First-principles data

zinc-blende InP, substitutional As impurity at the In site (AsIn), q = +2
functional: r2SCAN
remark: such values missed their lab check, which had only other elements; one k-point can split like atoms by about 0.3 eV
initial-state contribution to the P 2p XPS binding-energy shift from the pristine crystal, averaged over 4 atoms 2.4 Å from the defect centre: 1.36 eV
initial-state contribution to the In 3d XPS binding-energy shift from the pristine crystal, averaged over 11 atoms 4.2 Å from the defect centre: 0.60 eV